DFT results

a single W adatom on Cu(111) with Pt in a quarter of its top layer / RPBE (remark: not checked against measurements; the adatom is metastable, as it's lower once it enters or rearranges the surface; the added element's arrangement is assumed) / minimum activation energy for surface diffusion by hopping 0.284 eV / energy barrier for the exchange mechanism with a surface atom 0.689 eV
single W adatom on one pseudomorphic layer of Rh grown on Ir(111) / r2SCAN+rVV10 (remark: not checked against measurements; the program warned about an electronic state; the added element's arrangement is assumed) / minimum activation energy for surface diffusion by hopping 0.559 eV
isolated Co adatom on Mo(110) whose top layer contains Ru at a fraction of 1/4 / RPBE (remark: not checked against measurements; functionals disagree on its spin; the added element's arrangement is assumed) / minimum activation energy for surface diffusion by hopping 0.510 eV